| compound | symmetry | system | theory | remark | result |
|---|---|---|---|---|---|
| the aqueous cleavage of the Ge-Ge bond of GeH2(GeH3)-GeH3 (a cluster model of germanium) by water (helped by F⁻) | - | 3 further explicit waters, etchant at 1 mol/L, direct path with no adduct | ωB97M-V/C-PCM//B3LYP-D4 | this method missed its lab check; no saddle was found, so a constrained structure stands in for it | G$_{TS1}$ − ΣG(isolated reactants) at 25 °C (forming Ge–O and breaking Ge–Ge with H transfer) 137.9 kJ mol⁻¹ |
| gas-phase dissociation InMe3⁺ → InMe2 + CH3⁺ | - | - | ωB97M-V//ωB97X-D3(BJ) | not checked against measurements | ΔE$_{diss}$(0 K) 4.41 eV |
| OZr$_{3}$ | No. 182 | geometry optimized at the r²SCAN level | r²SCAN + SOC | - | v$_{F}$ (Fermi-surface average) 2.55 ×10⁵ m/s |
| bromine-assisted activation HI* + Br* → HBr* + I* on Mo(110) precovered with 6.2 Br per nm² | - | in-plane cell area 1.12 nm² | optB88-vdW//rev-vdW-DF2 | the same calculation in rev-vdW-DF2 missed its lab check on clean surfaces' barriers; the layer rearranges into a higher form than its reference, and a lower one may exist; the path may rise further; only an estimate, as no saddle converged | E$_{a}$ relative to separately adsorbed reactants 0.98 eV; reverse barrier height, E$_{b}$,rev, from products at infinite separation on the surface 0.99 eV |